Task: estimate the the learned potential PET-MAD (on structures that it relaxed and DFT didn't) result for Na2SnF6 (P42/mnm) (ion: Na, by: vacancy).
Answer: Na vacancy migration barrier from a machine-learned potential 0.52 eV and 3D percolation barrier for sodium vacancy hopping, computed with a machine-learning force field (MLFF) 0.56 eV

Q: What does r2SCAN give for rock-salt tin arsenide (Fm-3m)?
A: The mass per unit volume is 6.77 g/cm3, the formation energy with respect to competing phases is 29 meV atom⁻¹, the cohesive energy (E_coh) is 3.11 eV per atom and the N(EF) is 0.31 per eV per atom.